First-principles data

amorphous InGaZnO4 of low density (5.53 g/cm³), O atom (bonded to 2 Ga and 1 Zn; 2.57 Å from the defect) at an O vacancy holding two H (charge +2; as one H on metal and a hydroxyl; the missing O was bonded to 1 Ga and 2 Zn; nearest metals Ga at 2.1 Å, Zn at 2.2 Å, Zn at 2.5 Å, Zn at 3.3 Å and Ga at 3.9 Å) | HSE06 on r2SCAN geometries (remark: such values missed their lab check; a learned potential made the glass) | ¹⁷O C_Q: 5.61 MHz